Within RPBE on r²SCAN geometries, Co on Ir's site at the top of the slip by 1/6[11-2] on (111) in Ir (Fm-3m) (remark: not checked against measurements) is found to have a segregation energy (on the site near the fault that is lowest in r2SCAN, but not in this method, negative if bound) of -0.026 eV. (0001) intrinsic stacking fault of type I2 with an He interstitial in hexagonal CdSe (P6$_3$mc, No. 186) (net charge 0 e) was studied in r²SCAN (VASP) (remark: not checked against measurements), where its segregation energy (on the lowest site in the fault, negative if bound) equals 0.105 eV.